Calculated properties

Q: What does optB88-vdW//rev-vdW-DF2 give for the surface reaction H2(ad) → 2 H(ad) on Mo(110) with coadsorbed PF3 (3.6 nm⁻²) (1.12 nm² of surface per periodic cell) (remark: the same calculation in rev-vdW-DF2 missed its lab check on clean surfaces' barriers; the clean surface's value is doubtful)?
A: The ΔETS relative to the clean surface (gas-phase reference for both) is -0.01 eV.

Q: What does r2SCAN + T-matrix give for Ru on C's site in 4H-SiC in P63mc (4H polytype, quasi-cubic (k) C site, neutral) (remark: not checked against measurements)?
A: The f_res,min from the phonon scattering phase shifts, sharp or broad resonance is 2.4 THz.

Q: What does DFT (r2SCAN) give for Ti substituting for Si (Ti_Si) in IrSi in Pnma (remark: not checked against measurements)?
A: The dissolution energy of Ti with elemental bulk Ti and Si as reference states is 0.38 eV.

Task: estimate the DFT (r2SCAN) result for S substituting for O paired with a Ga vacancy defect (S_O–Vac_Ga) in beta-Ga2O3 (Ga site: 4-fold O coordination, mean distance 1.84 Å, O site: 3-fold Ga coordination, mean distance 1.87 Å, net moment 0 μB (q = +1) and 1 μB (q = 0)) (remark: one charge is never the lowest (negative U); the same atoms are lower as another defect; it has rearranged away from the named sites; from an extrapolated curve; such barriers missed their lab check, and real ones can be far lower).
Answer: classical thermal barrier for electron capture from the 1D configuration-coordinate model, starting charge state +1 0.63 eV and Marcus barrier for conduction-band electron capture by the +1 charge state 0.40 eV

Q: What does DFT (r2SCAN) give for a Ga atom (bonded to 4 O; 3.50 Å from the defect) at an O vacancy holding one H (charge +1; as H on metal; the missing O was bonded to 1 In and 2 Ga; nearest metals Ga at 1.6 Å, In at 2.5 Å, Ga at 2.8 Å, Ga at 2.8 Å and In at 3.2 Å) in amorphous In-Ga-Zn-O (In:Ga:Zn = 2:3:1) (remark: such values missed their lab check; a learned potential made the glass; includes a lasting rearrangement of the glass; the sign means little, as η is near 1)?
A: The C_Q(⁷¹Ga) is 8.5 MHz and the EFG asymmetry parameter η is 0.95.

Task: estimate the LDA on PBEsol geometries result for C atoms randomly occupying interstitial sites in TiAl in P4/mmm (5.9 defects per 100 lattice sites).
Answer: Fermi-level DOS per atom 0.81 states/(eV atom)

Q: What does r2SCAN on HSE06 geometries give for N substituting for O paired with the Cu interstitial (N_O–Cu_i) in alpha-Al2O3 (charge -1, spin 1/2, about C1 symmetry, nucleus: Al with 5 O at 1.79 to 2.08 Å and 1 Cu at 2.12 Å, with the most spin) (remark: this charge is never the stable one; the isotropic part lacks core polarization)?
A: The ²⁷Al isotropic hyperfine coupling constant is 1002 MHz and the axial part b of the aluminum-27 hyperfine interaction (A∥ = A_iso + 2b) is 29.2 MHz.

Q: What does HSE06 on r2SCAN+rVV10 geometries give for 2H-WSe2 (P63/mmc) with Os on 4.17% of the W sites (6.7×10²⁰ cm⁻³) (bulk layered crystal, periodic array of neutral dopants, at the undoped r2SCAN+rVV10 lattice, site symmetry mm2, no spin-orbit coupling) (remark: not checked against measurements)?
A: The ΔEV on doping (host-core aligned) is -0.105 eV, the VBM spectral weight is 82 %, the osmium character of the valence band edge is 3.7 %, the host-core-aligned shift of the conduction band minimum (CBM) with doping is -0.057 eV, the unfolded weight at the conduction band edge Ec is 85 % and the Os-projected weight of the conduction-band edge is 7.3 %.